Simulation summary

Task: estimate the MACE-MPA-0 (machine-learned potential) result for ordered Si0.75Ge0.25 (C2).
Answer: alloy formation energy referenced to the P43212 phases of germanium and silicon 28.58 meV/atom